Calculated properties

* (100) HfF4, ligand transfer F* + HBr → Br* + HF, which hands Br to a top Hf atom (originally bonded to 6 F), 1.52 nm² cell: RPBE//r2SCAN+rVV10 (remark: not checked against measurements) ΔE of the deepest bound state found vs. the separated reactants 0.21 eV, ΔE from the most strongly bound state found to the isolated products 0.19 eV
* GaF3(01-12) at its fivefold site, ligand transfer F* + SiCl(CH3)3 → Cl* + SiF(CH3)3, which hands Cl to a top Ga atom (originally bonded to 5 F), 2.01 nm² cell: ωB97M-V//r2SCAN+rVV10 (remark: not checked against measurements) ΔE of the deepest bound state found vs. the separated reactants -2.20 eV
* sixfold-coordinated site on the α-AlF3 (01-12) surface, ligand transfer F* + Hhfac → hfac* + HF, which hands hfac to a top Al atom (originally bonded to 6 F), 1.92 nm² cell: r2SCAN+rVV10 (remark: not checked against measurements) ΔE of the deepest bound state found vs. the separated reactants -2.70 eV, ΔE from the most strongly bound state found to the isolated products 1.68 eV
* ScF3(100) at its fivefold site, ligand transfer F* + TiCl4 → Cl* + TiFCl3, which hands Cl to a top Sc atom (originally bonded to 5 F), 1.62 nm² cell: r2SCAN+rVV10 (remark: not checked against measurements) ΔE of the deepest bound state found vs. the separated reactants -1.98 eV, ΔE from the most strongly bound state found to the isolated products 1.80 eV
* fluorinated monoclinic HfO2(-111), with 18.3 F per nm², ligand transfer F* + Zn(CH3)2 → CH3* + ZnF(CH3), which hands CH3 to a top Hf atom (originally bonded to 5 F and 3 O), 1.31 nm² cell: RPBE//r2SCAN+rVV10 (remark: not checked against measurements; the starting site has a lower form; the surface is metastable, as it has a lower form) ΔE of the deepest bound state found vs. the separated reactants -0.87 eV, ΔE from the most strongly bound state found to the isolated products 2.20 eV
* (111) CaF2, ligand transfer F* + HCl → Cl* + HF, which hands Cl to a top Ca atom (originally bonded to 7 F), 1.52 nm² cell: HSE06-D3(BJ)//r2SCAN+rVV10 (remark: not checked against measurements) ΔE of the deepest bound state found vs. the separated reactants -1.01 eV, ΔE from the most strongly bound state found to the isolated products 0.68 eV
* ZnF2(110), ligand transfer F* + SOCl2 → Cl* + SOFCl, which hands Cl to a top Zn atom (originally bonded to 5 F), 1.65 nm² cell: ωB97M-V//r2SCAN+rVV10 (remark: not checked against measurements) ΔE of the deepest bound state found vs. the separated reactants -1.49 eV, ΔE from the most strongly bound state found to the isolated products 1.05 eV
* (-111)-oriented β-ZrF4 surface, ligand transfer F* + Al(CH3)3 → CH3* + AlF(CH3)2, which hands CH3 to a top Zr atom (originally bonded to 6 F), 1.80 nm² cell: ωB97M-V//r2SCAN+rVV10 (remark: not checked against measurements) ΔE of the deepest bound state found vs. the separated reactants -1.64 eV, ΔE from the most strongly bound state found to the isolated products 1.97 eV